DFT results

With r²SCAN+rVV10 on r²SCAN geometries, we obtain for cleavage through a sheet of Mo on Ti sites in the (100) plane of TiN (Fm-3m) (2.79 Mo per nm² or 1 per 4 primitive cells of the plane, neutral cell, cut between atomic planes 2.12 Å apart, with Ti and N outermost on both sides) (remark: not checked against measurements) a change in the relaxed work of separation per Mo atom (its segregation energy from the crystal to the new surface, negative if it embrittles) of -0.04 eV, a relative change in the relaxed work of separation (from the pure crystal's) of -0.5 % and a relaxed work of separation (both faces together) of 3.56 J/m².